DFT results

With DFT (PBEsol), we obtain for MgZn3S2Se2 in P3m1, no. 156 (+3% strain applied along the [1-100] axis) a lattice constant a of 4.002 Å, a lattice constant c of 12.88 Å, a density of 4.199 g/cm³, a mean distance to the nearest neighbour of 2.395 Å, a shortest distance from S to its first shell of neighbours of 2.329 Å and a longest distance from S to its first shell of neighbours of 2.451 Å. Calculations on Pd4SiGe3 in Pm, no. 6 (external pressure of 10 GPa) with DFT (PBEsol) yield a density of states within about 0.2 eV of the Fermi level of 0.234 states/eV per atom.